[PBEsol on rescaled r²SCAN geometries] Ga2O3 in C2/m, cleavage on the (001) plane, β-gallia-type structure, axes b < c < a, β = 104°, cut between atomic planes 0.71 Å apart, with O outermost on both sides (remark: not checked against measurements): unrelaxed cleavage energy (total for both faces) = 4.44 J/m^2, critical stress σ_c for rigid cleavage, estimated at the r²SCAN peak-stress opening = 32.0 GPa
[r²SCAN+rVV10] α-As2Te3, substitutional Ge on the Te site (GeTe), 4i site, CN = 3 (As), mean d = 2.80 Å (remark: this charge state isn't settled): closest germanium–arsenic distance, charge state +2 = 2.51 Å, Ge off-site displacement, q = +2 = 1.36 Å, closest germanium–arsenic distance, charge state -2 = 2.54 Å, Ge off-site displacement, q = -2 = 0.25 Å
[harmonic transition-state theory on RPBE//rev-vdW-DF2] MoO2NCl(ad) → MoO2N(ad) + Cl(ad) on β-Mo2N(001) (Mo/N-terminated): lg(k_fwd/s⁻¹) at 200 °C = 11.6, lg(k_fwd/s⁻¹) at 300 °C = 11.8, lg(k_fwd/s⁻¹) at 400 °C = 12.0, log10 of the reverse reaction rate per site in s⁻¹ at unit coverages and 300 °C = 10.1
[r²SCAN+rVV10] freestanding ZrO2 membrane with (011) faces and 6 cation layers, derived from the polar oIII polymorph (Pca2_1), polarized along c, with OH⁻ and H⁺ bound to the positive and negative surfaces respectively, each at a coverage of 1 per 38 Å² (remark: not checked against measurements): layer-resolved ECoN, cation layer 1 from the positive (P+) polar surface = 5.6, layer-resolved ECoN, cation layer 2 from the positive (P+) polar surface = 6.5, layer-resolved ECoN, cation layer 3 from the positive (P+) polar surface = 6.8, layer-resolved ECoN, cation layer 4 from the positive (P+) polar surface = 6.6, layer-resolved ECoN, cation layer 5 from the positive (P+) polar surface = 6.8, layer-resolved ECoN, cation layer 6 from the positive (P+) polar surface = 5.3
[LDA] rocksalt-structured GaN with substitutional Sc at a cation fraction of 33.3%, unstressed, disorder represented by a single Ga32Sc16N48 quasirandom cell (remark: the same calculation in r2SCAN+rVV10 missed its lab check): relative energy (wurtzite phase = 0) = 331.6 meV per formula unit
[r²SCAN ΔSCF on r²SCAN+rVV10 geometries] a-HfO2 functionalized with OH at 6.7 groups/nm², surface Hf atom (bonded to 6 O, and to N of the adsorbate; 3.2 Å below the adsorbate-free surface's top heavy atom) beside intact adsorbed NEt3, adsorbed at an areal density of 0.84/nm² (remark: its lab check passed, but had no case like this; one small patch, and a learned potential made the glass; less sure for a transition metal in a compound): Hf 4f7/2 BE shift from the substrate signal = 0.27 eV, initial-state contribution to the Hf 4f7/2 core-level shift relative to the substrate peak = 0.26 eV, screening component of the substrate-referenced hafnium 4f7/2 binding-energy shift = 0.01 eV
[transition-state theory on r²SCAN+rVV10] hydrogenated amorphous silicon carbon nitride (SiCN:H) with 21 at.% H (model composition Si46N32C26H28), reaction Si-N + H2O → Si-OH + H-N of one molecule with one Si-N bond, a single typical 1.79 Å bond between the attacked Si (bound to 4 N) and the leaving N (bound to 3 Si, angles to the bond 115° and 124°) (remark: not checked against measurements; the glass is a bond-switching model; other bonds change too; this glass's gap and easiest reactions may be those of defects; may be several orders of magnitude too high; no tunnelling or back reaction): base-10 logarithm of the per-bond reaction rate in s⁻¹ under equilibrium with the gas phase (p = 1 bar, T = 25 °C) = -25.9
[r2SCAN] In-Ga-Zn oxide (amorphous, 1:2:1 metal atomic ratio), In atom (neighbours O at 2.16, 2.16, 2.16, 2.18, 2.25 and 2.38 Å; nearest metal Zn at 3.08 Å; 6.13 Å from the defect) at an O vacancy (charge +1; the missing O was bonded to 1 In, 1 Ga and 1 Zn; nearest metals Ga at 1.9 Å, Zn at 2.0 Å, In at 2.6 Å, In at 3.1 Å and Ga at 3.4 Å) (remark: a learned potential made the glass; this form is never the stable one in HSE06): local s spin magnetization inside the PAW sphere = 0.002 electrons, α minus β p-electron population in the atom's PAW sphere = 0.001 electrons, d spin density integrated over the atom's PAW sphere = 0.001 electrons
[harmonic transition-state theory on r²SCAN+rVV10//rev-vdW-DF2] reaction Si3H8* → SiH3SiH2* + SiH3* on Si-terminated C54-TiSi2(111) precovered with 8.8 Si per nm², slab area 1.36 × 10⁻¹⁴ cm² per cell (remark: the same calculation in rev-vdW-DF2 missed its lab check on clean surfaces' barriers): lg(k_fwd/s⁻¹) at 200 °C = 3.2, lg(k_fwd/s⁻¹) at 300 °C = 4.8, lg(k_fwd/s⁻¹) at 400 °C = 5.9, log10 of the reverse reaction rate per site in s⁻¹ at unit coverages and 300 °C = -4.4, log10 of the reaction probability per gas-surface collision at 300 °C = -8.0
[r²SCAN+rVV10//rev-vdW-DF2] loss of the cyclic CCHCHCHCH ligand from adsorbed Ni(cyclo-CCHCHCHCH) to the Ni(111) surface, leaving Ni* (remark: the same calculation in rev-vdW-DF2 missed its lab check; the saddle has no imaginary mode on a rigid slab; the top lies below the separated reactants or products): energy barrier for the surface reaction from the adsorbed initial state = 0.80 eV
[optB88-vdW//r²SCAN+rVV10] Si(100)-(2×1):OH,H (one pair per dimer, OH confined to one side of the dimer row), reaction Si-H* + Ru(EtCp)2 → Si-Ru(EtCp)* + EtCpH (Ru(EtCp)2 = bis(ethylcyclopentadienyl)ruthenium) at a full inhibitor layer of (dimethylamino)trimethylsilane (bound by SiMe3(NMe2) + H* → SiC3H9* + C2H7N; 3.4 per nm²), 1.18 nm² of surface per supercell (remark: not checked against measurements; from a constrained structure, not a true saddle): transition-state energy referenced to the reactants at infinite separation = 6.91 eV
[HSE06 on r²SCAN geometries] GaAs (F-43m) with Ge on 3.7% of the As sites (8.1×10²⁰ cm⁻³), periodic array of neutral dopants, at the undoped r2SCAN lattice, no spin-orbit coupling (remark: this method missed its lab check): rigid-band blue shift of the absorption edge of the undoped host at the same hole density = 0.480 eV, conductivity effective mass of the undoped host with the same number of holes in the rigid-band model = 0.408 m₀, unscreened intraband plasma energy ħω_p of the dopant-free host with the Fermi level rigidly shifted to the same hole density = 1.66 eV